Simulation summary

Calculations on Pm-3n Nb3Pt(100) on Cmc21 K2S3(010) with r²SCAN+rVV10 with HSE06 band edges (remark: this method failed a lab check: a barrier's change between two metals on one substrate) yield an electron barrier of 0.422 eV and a hole barrier of 1.94 eV.
With r²SCAN+rVV10 with HSE06 band edges, we obtain for Ag(111) on Na2O(110) (antifluorite structure) an electron barrier of 1.31 eV.